r2SCAN run on HfRu2Ge (space group P4/mmm) finished: ΔHf = -0.65 eV per atom
HSE06 run on Mg2RuZn (space group Imm2) (remark: doubtful: it includes the strain energy of another functional's geometry) finished: ΔHf = -0.09 eV per atom
MACE-MPA-0 (machine-learned potential) run on Rb2Ag2SeTe (space group P-6m2) finished: ΔHf = -0.68 eV per atom
AM05 run on BaRu2P2 (space group I4/mmm) (remark: doubtful: it includes the strain energy of another functional's geometry) finished: ΔHf = -0.96 eV per atom
SevenNet-l3i5 (machine-learned potential) run on MgLuNi2P2 (space group P-3m1) finished: ΔHf = -0.92 eV per atom
r2SCAN run on YVN2 (space group R-3m) finished: ΔHf = -1.40 eV per atom
HSE06 run on Y4Pd3PtBi4 (space group P-43m) finished: ΔHf = -1.22 eV per atom
HSE06 run on CaHf2Pt3 (space group P4/mmm) (remark: doubtful: it includes the strain energy of another functional's geometry) finished: ΔHf = -1.11 eV per atom
r2SCAN run on HfZrAg2Cu2Al2 (space group P-4m2) finished: ΔHf = -0.21 eV per atom
optB88-vdW run on SrYAg2 (space group P4/mmm) finished: ΔHf = -0.35 eV per atom
HSE06 run on CoNi3Al2 (space group P2/m) (remark: doubtful) finished: ΔHf = -0.53 eV per atom
r²SCAN+D4 run on ordered Cd0.2Zn0.8S (space group R3m) (remark: doubtful: it includes the strain energy of another functional's geometry) finished: ΔHf = -0.98 eV per atom
PBEsol run on CdNbCu4 (space group F-43m) finished: ΔHf = 0.10 eV per atom
SevenNet-0 (machine-learned potential) run on ordered BeZn0.5Cd0.5S2 (space group Pc) finished: ΔHf = -0.87 eV per atom
BEEF-vdW run on ZrIr2Ni (space group P4/mmm) finished: ΔHf = -0.63 eV per atom
PBEsol+D3 run on ordered Mg0.75Zn0.25O (space group P4/mmm) finished: ΔHf = -2.49 eV per atom